Calculated properties

Mg14NbSn [Amm2, no. 38] | DFT-r2SCAN | electron occupation of the 4d subshell per niobium atom 5.0 | normalized first moment of the occupied Nb 4d projected density of states about EF -1.54 eV | electron occupation of the 5s subshell per tin atom 1.7 | normalized first moment of the occupied Sn 5s projected density of states about EF -7.82 eV | electron occupation of the 5p subshell per tin atom 3.9 | normalized first moment of the occupied Sn 5p projected density of states about EF -3.08 eV
MnAl2WO8 [Cmmm, no. 65] | r2SCAN+U | electron occupation of the 3d subshell per manganese atom 4.8 | manganese 3d band centre (filled states only, valence band top at zero) -4.44 eV | electron occupation of the 3p subshell per aluminum atom 0.6 | aluminum 3p band centre (filled states only, valence band top at zero) -4.49 eV | electron occupation of the 5d subshell per tungsten atom 2.9 | tungsten 5d band centre (filled states only, valence band top at zero) -5.36 eV
CuMn2Te4 [Fd-3m, no. 227] | r2SCAN+rVV10 | electron occupation of the 3d subshell per copper atom 9.8 | normalized first moment of the occupied Cu 3d projected density of states about EF -2.79 eV | electron occupation of the 3d subshell per manganese atom 5.5 | normalized first moment of the occupied Mn 3d projected density of states about EF -3.51 eV | electron occupation of the 5s subshell per tellurium atom 1.9 | normalized first moment of the occupied Te 5s projected density of states about EF -11.47 eV
La3PdAg3 [Imm2] | DFT-r2SCAN | electron occupation of the 5d subshell per lanthanum atom 2.2 | normalized first moment of the occupied La 5d projected density of states about EF -1.81 eV | electron occupation of the 4f subshell per lanthanum atom 0.1 | normalized first moment of the occupied La 4f projected density of states about EF -1.95 eV | electron occupation of the 4d subshell per palladium atom 9.3 | normalized first moment of the occupied Pd 4d projected density of states about EF -3.16 eV
ScPuF6 [Fm-3m, no. 225] | r2SCAN+U | electron occupation of the 2p subshell per fluorine atom 5.5 | fluorine 2p band centre (filled states only, valence band top at zero) -5.29 eV
MnPd2Au9 [P4/mmm] | DFT-r2SCAN | electron occupation of the 3d subshell per manganese atom 5.4 | normalized first moment of the occupied Mn 3d projected density of states about EF -3.74 eV | electron occupation of the 4d subshell per palladium atom 9.5 | normalized first moment of the occupied Pd 4d projected density of states about EF -2.05 eV | electron occupation of the 5d subshell per gold atom 9.7 | normalized first moment of the occupied Au 5d projected density of states about EF -4.36 eV
Hf2AgZn3 [Fmmm] | DFT-r2SCAN | electron occupation of the 5d subshell per hafnium atom 3.5 | normalized first moment of the occupied Hf 5d projected density of states about EF -2.09 eV | electron occupation of the 4d subshell per silver atom 9.7 | normalized first moment of the occupied Ag 4d projected density of states about EF -5.53 eV | electron occupation of the 3d subshell per zinc atom 9.9 | normalized first moment of the occupied Zn 3d projected density of states about EF -7.39 eV
Th3Ir2Ge4 [C2/m, no. 12] | DFT-r2SCAN | electron occupation of the 6d subshell per thorium atom 2.7 | normalized first moment of the occupied Th 6d projected density of states about EF -2.79 eV | electron occupation of the 5f subshell per thorium atom 0.5 | normalized first moment of the occupied Th 5f projected density of states about EF -1.86 eV | electron occupation of the 5d subshell per iridium atom 8.0 | normalized first moment of the occupied Ir 5d projected density of states about EF -2.95 eV
Y3BiP2 [P-3m1] | r2SCAN+rVV10 | electron occupation of the 4d subshell per yttrium atom 2.0 | electron occupation of the 6s subshell per bismuth atom 1.6 | normalized first moment of the occupied Bi 6s projected density of states about EF -10.64 eV | electron occupation of the 6p subshell per bismuth atom 3.8 | normalized first moment of the occupied Bi 6p projected density of states about EF -2.04 eV | electron occupation of the 3p subshell per phosphorus atom 4.0
MgPdAl3 [Pnma, no. 62] | DFT-r2SCAN | electron occupation of the 4d subshell per palladium atom 9.4 | normalized first moment of the occupied Pd 4d projected density of states about EF -4.60 eV | electron occupation of the 3p subshell per aluminum atom 2.4 | normalized first moment of the occupied Al 3p projected density of states about EF -3.61 eV
YSc2NiCu2Al3 [Amm2, no. 38] | DFT-r2SCAN | electron occupation of the 3d subshell per copper atom 9.7 | normalized first moment of the occupied Cu 3d projected density of states about EF -3.44 eV | electron occupation of the 3p subshell per aluminum atom 2.6 | normalized first moment of the occupied Al 3p projected density of states about EF -2.68 eV
C12H24Cl4CuN6O8S2 [P-1, no. 2] | r2SCAN+rVV10 | electron occupation of the 2p subshell per nitrogen atom 4.2 | nitrogen 2p band centre (filled states only, valence band top at zero) -6.17 eV | electron occupation of the 1s subshell per hydrogen atom 0.5 | hydrogen 1s band centre (filled states only, valence band top at zero) -7.54 eV | electron occupation of the 3d subshell per copper atom 9.3 | copper 3d band centre (filled states only, valence band top at zero) -2.24 eV
Na3CrSiO4(CO3) [P21/m] | r2SCAN+U | electron occupation of the 2p subshell per oxygen atom 5.0 | oxygen 2p band centre (filled states only, valence band top at zero) -3.53 eV
Ir2ZnGe [P4/mmm, no. 123] | DFT-r2SCAN | electron occupation of the 5d subshell per iridium atom 8.2 | normalized first moment of the occupied Ir 5d projected density of states about EF -3.67 eV | electron occupation of the 3d subshell per zinc atom 10 | normalized first moment of the occupied Zn 3d projected density of states about EF -7.79 eV | electron occupation of the 4s subshell per germanium atom 1.4 | normalized first moment of the occupied Ge 4s projected density of states about EF -10.64 eV
GdPaMn4Si4 [P4/mmm, no. 123] | DFT-r2SCAN | electron occupation of the 5d subshell per gadolinium atom 2.3 | normalized first moment of the occupied Gd 5d projected density of states about EF -2.85 eV | electron occupation of the 4f subshell per gadolinium atom 7.1 | normalized first moment of the occupied Gd 4f projected density of states about EF -5.16 eV | electron occupation of the 6d subshell per protactinium atom 3.5 | normalized first moment of the occupied Pa 6d projected density of states about EF -3.03 eV
Er3FeGe3 [Cmcm] | DFT-r2SCAN | electron occupation of the 4p subshell per germanium atom 3.0 | normalized first moment of the occupied Ge 4p projected density of states about EF -2.93 eV
Y8InSe4 [I4/m] | r2SCAN+rVV10 | electron occupation of the 4p subshell per selenium atom 4.5 | normalized first moment of the occupied Se 4p projected density of states about EF -4.69 eV
MnMoTeO6 [P21212] | r2SCAN+U+rVV10 | electron occupation of the 5p subshell per tellurium atom 1.8 | tellurium 5p band centre (filled states only, valence band top at zero) -5.07 eV | electron occupation of the 2p subshell per oxygen atom 4.9 | oxygen 2p band centre (filled states only, valence band top at zero) -3.55 eV
BiAlTe3 [P2_1/m, no. 11] | r2SCAN+rVV10 | electron occupation of the 5p subshell per tellurium atom 4.4 | tellurium 5p band centre (filled states only, valence band top at zero) -2.48 eV
TlCuMnTe2Se [P21/m] | r2SCAN+rVV10 | electron occupation of the 6s subshell per thallium atom 1.9 | normalized first moment of the occupied Tl 6s projected density of states about EF -5.08 eV | electron occupation of the 6p subshell per thallium atom 1.1 | electron occupation of the 3d subshell per copper atom 9.8 | normalized first moment of the occupied Cu 3d projected density of states about EF -2.69 eV | electron occupation of the 3d subshell per manganese atom 5.4
Sr2Au4Zn5 [Fmmm] | DFT-r2SCAN | electron occupation of the 5d subshell per gold atom 9.8 | normalized first moment of the occupied Au 5d projected density of states about EF -4.87 eV | electron occupation of the 3d subshell per zinc atom 10 | normalized first moment of the occupied Zn 3d projected density of states about EF -7.59 eV
C18H2BrClF10 [P-1, no. 2] | r2SCAN+rVV10 | electron occupation of the 3p subshell per chlorine atom 5.0 | chlorine 3p band centre (filled states only, valence band top at zero) -2.92 eV | electron occupation of the 2p subshell per fluorine atom 5.2 | fluorine 2p band centre (filled states only, valence band top at zero) -6.18 eV
La2AgIn3 [Cm, no. 8] | DFT-r2SCAN | electron occupation of the 5s subshell per indium atom 1.1 | normalized first moment of the occupied In 5s projected density of states about EF -5.78 eV | electron occupation of the 5p subshell per indium atom 2.2 | normalized first moment of the occupied In 5p projected density of states about EF -2.16 eV
BaNi3Si2 [P6_3/mmc, no. 194] | DFT-r2SCAN | electron occupation of the 5p subshell per barium atom 6.0 | normalized first moment of the occupied Ba 5p projected density of states about EF -13.72 eV | electron occupation of the 3d subshell per nickel atom 8.9 | normalized first moment of the occupied Ni 3d projected density of states about EF -2.18 eV | electron occupation of the 3p subshell per silicon atom 3.3 | normalized first moment of the occupied Si 3p projected density of states about EF -3.51 eV